Task: estimate the PBE+D4 result for a nanosheet of Bi2Te2Se (R-3m) (number of layers: 1).
Answer: E_vac − E_CBM 4.44 eV